formula	theory	remark	result
amorphous aluminum-nitrogen-oxygen (42.9 at.% Al, 14.3 at.% N and 42.9 at.% O)	r²SCAN	a learned potential made the glass	static dielectric constant 9.03; electronic dielectric constant 3.19
a-Ta$_{0.48}$Hf$_{0.26}$La$_{0.15}$Nb$_{0.11}$O$_{x}$	r2SCAN+rVV10	a learned potential made the glass; this method failed its lab check; its conductivities tend to be low	Allen-Feldman thermal conductivity (600 K) 0.836 W/(m K)
amorphous C0.61Si0.33H0.06 (ρ = 2.788 g/cm³)	r2SCAN+rVV10	a learned potential made the glass; this method failed its lab check; its conductivities tend to be low	Allen-Feldman thermal conductivity (600 K) 1.54 W/(m K)
amorphous Ni57Ta43	r²SCAN	a learned potential made the glass	Kubo-Greenwood resistivity at 300 K 165 μΩ cm